Crystal, Space group, Method, Remark, Result
orthorhombic Al₃GaMn, "Imma, #74", r2SCAN, -, site magnetic moment (max.) 2.29 μ_B; J_s 0.00 T; modulus of the electron spin polarization P(E_F) 0.00 %; energy of the lowest non-ferromagnetic order relative to the ferromagnetic state -52 meV per magnetic atom
tetragonal BiPd₃Mn₂Ti₂, "P4/nmm, #129", r2SCAN, -, site magnetic moment (max.) 4.15 μ_B; J_s 0.15 T; modulus of the electron spin polarization P(E_F) 12 %; energy of the lowest non-ferromagnetic order relative to the ferromagnetic state -120 meV per magnetic atom
monoclinic Cd₂Ag₈GdLiGe₄Te₈Se₈, "C2, #5", r²SCAN+rVV10, the magnetic order is undecided, site magnetic moment (max.) 7.01 μ_B; J_s 0.09 T; energy of the lowest non-ferromagnetic order relative to the ferromagnetic state -3 meV per magnetic atom
monoclinic Sr₈Cu₄As₇O₃₁CF, "Pm, #6", r²SCAN+U, -, site magnetic moment (max.) 0.71 μ_B; J_s 0.00 T; energy of the lowest non-ferromagnetic order relative to the ferromagnetic state -14 meV per magnetic atom
tetragonal CoFe₄As₄, "I4/m, #87", r2SCAN, -, site magnetic moment (max.) 2.75 μ_B; J_s 0.97 T; modulus of the electron spin polarization P(E_F) 8 %; energy of the lowest non-ferromagnetic order relative to the ferromagnetic state 30 meV per magnetic atom
MnFe3Si4, R3, r2SCAN, -, site magnetic moment (max.) 2.23 μ_B; J_s 0.68 T; modulus of the electron spin polarization P(E_F) 80 %; energy of the lowest non-ferromagnetic order relative to the ferromagnetic state 12 meV per magnetic atom
CaV3O6, P42/nmc, r2SCAN, -, site magnetic moment (max.) 1.63 μ_B; J_s 0.57 T; modulus of the electron spin polarization P(E_F) 100 %; energy of the lowest non-ferromagnetic order relative to the ferromagnetic state 13 meV per magnetic atom
Co3Sc2Si3O12, Ia-3d, r²SCAN+U, the magnetic order is undecided, site magnetic moment (max.) 2.71 μ_B; J_s 0.00 T; energy of the lowest non-ferromagnetic order relative to the ferromagnetic state 0.0 meV per magnetic atom